Calculated properties

wurtzite InN (P63mc), T/K = 600 by DFT (r2SCAN) -> lattice thermal conductivity (a) 45 W/(m K), lattice thermal conductivity (b) 45 W/(m K), lattice thermal conductivity (c) 51 W/(m K)
alpha-BiB3O6 (C2), at 300 K by DFT (r2SCAN) -> lattice thermal conductivity (a) 9.5 W/(m K), lattice thermal conductivity (b) 3.7 W/(m K), lattice thermal conductivity (c) 4.3 W/(m K)
mikasaite (Fe2(SO4)3), T/K = 300 by r²SCAN+U -> lattice thermal conductivity 1.8 W/(m K), isotopically pure lattice thermal conductivity 1.8 W/(m K), lattice thermal conductivity in 100 nm grains 1.6 W/(m K), lattice thermal diffusivity 0.88 mm²/s, heat capacity weighted anharmonic linewidth percent of frequency 2.5
CaMnP4O12 (C2/c), T/K = 300 by r²SCAN+U -> lattice thermal conductivity (a) 1.1 W/(m K), lattice thermal conductivity (b) 1.4 W/(m K), lattice thermal conductivity (c) 1.2 W/(m K)
SrZr4(PO4)6 (R-3), T/K = 300 by DFT (r2SCAN) -> lattice thermal conductivity (a) 1.2 W/(m K), lattice thermal conductivity (b) 1.2 W/(m K), lattice thermal conductivity (c) 1.2 W/(m K)
La2MgMnO6 (R-3), at 300 K by r²SCAN+U -> lattice thermal conductivity 2.8 W/(m K), isotopically pure lattice thermal conductivity 2.8 W/(m K), lattice thermal conductivity in 100 nm grains 2.5 W/(m K), lattice thermal diffusivity 1.0 mm²/s, isochoric heat capacity 2.77 MJ/(m³ K), heat capacity weighted anharmonic linewidth percent of frequency 2.9
Ba2LaRuO6 (R-3), T/K = 300 by DFT (r2SCAN) -> lattice thermal conductivity (a) 1.4 W/(m K), lattice thermal conductivity (b) 1.4 W/(m K), lattice thermal conductivity (c) 1.4 W/(m K)
Cd2Os(CN)6 (P-31m), T/K = 300 by DFT (r2SCAN) -> lattice thermal conductivity 2.8 W/(m K), isotopically pure lattice thermal conductivity 2.8 W/(m K), lattice thermal conductivity in 100 nm grains 2.0 W/(m K), lattice thermal diffusivity 1.5 mm²/s, heat capacity weighted anharmonic linewidth percent of frequency 3.5
CaAgVO4 (Pnma), T/K = 300 by DFT (r2SCAN) -> lattice thermal conductivity 1.9 W/(m K), isotopically pure lattice thermal conductivity 2.0 W/(m K), lattice thermal conductivity in 100 nm grains 1.8 W/(m K), lattice thermal diffusivity 0.83 mm²/s, heat capacity weighted anharmonic linewidth percent of frequency 5.1
Pd(SO4)2 (C2/m), T/K = 600 by r²SCAN+rVV10 -> lattice thermal conductivity (a) 1.2 W/(m K), lattice thermal conductivity (b) 0.44 W/(m K), lattice thermal conductivity (c) 8.0 W/(m K)
tavorite LiFe(SO4)F, T/K = 300 by r²SCAN+U -> lattice thermal conductivity 2.5 W/(m K), isotopically pure lattice thermal conductivity 2.5 W/(m K), lattice thermal conductivity in 100 nm grains 2.2 W/(m K), lattice thermal diffusivity 1.0 mm²/s
Tl3BO3 (P63/m), T/K = 300 by DFT (r2SCAN) -> lattice thermal conductivity 0.95 W/(m K), isotopically pure lattice thermal conductivity 0.96 W/(m K), lattice thermal conductivity in 100 nm grains 0.83 W/(m K), lattice thermal diffusivity 0.59 mm²/s, heat capacity weighted anharmonic linewidth percent of frequency 5.7
K3Lu(PO4)2 (P21/m), T/K = 300 by DFT (r2SCAN) -> lattice thermal conductivity (a) 0.78 W/(m K), lattice thermal conductivity (b) 1.7 W/(m K), lattice thermal conductivity (c) 1.1 W/(m K)
CuRhF6 (R-3), T/K = 300 by DFT (r2SCAN) -> lattice thermal conductivity (a) 9.2 W/(m K), lattice thermal conductivity (b) 9.2 W/(m K), lattice thermal conductivity (c) 14 W/(m K)
MgMnP2O7 (C2), T/K = 300 by r²SCAN+U -> lattice thermal conductivity 1.7 W/(m K), isotopically pure lattice thermal conductivity 1.7 W/(m K), lattice thermal conductivity in 100 nm grains 1.7 W/(m K), lattice thermal diffusivity 0.70 mm²/s
AgRu(SO4)2 (C2/m), at 300 K by DFT (r2SCAN) -> lattice thermal conductivity 1.7 W/(m K), isotopically pure lattice thermal conductivity 1.7 W/(m K), lattice thermal conductivity in 100 nm grains 1.6 W/(m K), lattice thermal diffusivity 0.80 mm²/s, heat capacity weighted anharmonic linewidth percent of frequency 3.7
SrMg(CO3)2 (R-3), at 300 K by DFT (r2SCAN) -> lattice thermal conductivity 2.8 W/(m K), isotopically pure lattice thermal conductivity 2.8 W/(m K), lattice thermal conductivity in 100 nm grains 2.4 W/(m K), lattice thermal diffusivity 1.2 mm²/s, heat capacity weighted anharmonic linewidth percent of frequency 4.0
MgUB2O7 (Pbcm), T/K = 300 by DFT (r2SCAN) -> lattice thermal conductivity 3.5 W/(m K), isotopically pure lattice thermal conductivity 3.6 W/(m K), lattice thermal conductivity in 100 nm grains 2.7 W/(m K), lattice thermal diffusivity 1.7 mm²/s, heat capacity weighted anharmonic linewidth percent of frequency 2.0
KAlH4P4O14 (P-1), T/K = 300 by r²SCAN+rVV10 -> lattice thermal conductivity (a) 3.1 W/(m K), lattice thermal conductivity (b) 2.2 W/(m K), lattice thermal conductivity (c) 2.8 W/(m K)
RbZn2(HPO4)(PO4) (P-1), at 300 K by DFT (r2SCAN) -> lattice thermal conductivity (a) 1.1 W/(m K), lattice thermal conductivity (b) 1.1 W/(m K), lattice thermal conductivity (c) 1.0 W/(m K)
CaH4C4O6 (C2221), T/K = 300 by DFT (r2SCAN) -> lattice thermal conductivity 2.1 W/(m K), isotopically pure lattice thermal conductivity 2.1 W/(m K), lattice thermal conductivity in 100 nm grains 1.8 W/(m K), lattice thermal diffusivity 0.99 mm²/s, heat capacity weighted anharmonic linewidth percent of frequency 2.7
CuSO4·H2O (P-1), T/K = 300 by DFT (r2SCAN) -> lattice thermal conductivity 2.7 W/(m K), heat capacity weighted anharmonic linewidth percent of frequency 3.1
Na3Gd(CO3)3 (Ama2), T/K = 300 by DFT (r2SCAN) -> lattice thermal conductivity (a) 1.3 W/(m K), lattice thermal conductivity (b) 1.2 W/(m K), lattice thermal conductivity (c) 1.1 W/(m K)
Na2C2O4 (P21/c), T/K = 300 by DFT (r2SCAN) -> lattice thermal conductivity (a) 2.5 W/(m K), lattice thermal conductivity (b) 2.3 W/(m K)
Ba5B4O10F2 (C2/c), T/K = 300 by DFT (r2SCAN) -> lattice thermal conductivity 0.79 W/(m K), isotopically pure lattice thermal conductivity 0.80 W/(m K), lattice thermal diffusivity 0.40 mm²/s, heat capacity weighted anharmonic linewidth percent of frequency 5.4
NdCu3Fe4O12 (Im-3), T/K = 300 by r²SCAN+U -> lattice thermal conductivity 11 W/(m K), lattice thermal conductivity in 100 nm grains 5.5 W/(m K), lattice thermal diffusivity 3.4 mm²/s
GeSi2O6 (C2/c), T/K = 300 by DFT (r2SCAN) -> lattice thermal conductivity (a) 7.3 W/(m K), lattice thermal conductivity (b) 4.1 W/(m K), lattice thermal conductivity (c) 6.1 W/(m K)
Fe2(HPO3)3 (P63/m), T/K = 300 by r²SCAN+U -> lattice thermal conductivity (a) 1.8 W/(m K), lattice thermal conductivity (b) 1.8 W/(m K), lattice thermal conductivity (c) 8.3 W/(m K)
CsErP2O7 (P21/c), at 300 K by DFT (r2SCAN) -> lattice thermal conductivity (a) 0.96 W/(m K), lattice thermal conductivity (b) 0.87 W/(m K), lattice thermal conductivity (c) 1.0 W/(m K)
KSrVO4 (P212121), at 600 K by DFT (r2SCAN) -> lattice thermal conductivity (a) 1.1 W/(m K)
MnTi(SO4)3 (R3c), at 300 K by r²SCAN+U -> lattice thermal conductivity 2.0 W/(m K), isotopically pure lattice thermal conductivity 2.0 W/(m K), lattice thermal conductivity in 100 nm grains 1.7 W/(m K), lattice thermal diffusivity 1.0 mm²/s, heat capacity weighted anharmonic linewidth percent of frequency 2.8
Sr2BN2Br (R-3m), T/K = 600 by DFT (r2SCAN) -> lattice thermal conductivity (a) 3.4 W/(m K), lattice thermal conductivity (b) 3.4 W/(m K), lattice thermal conductivity (c) 1.7 W/(m K)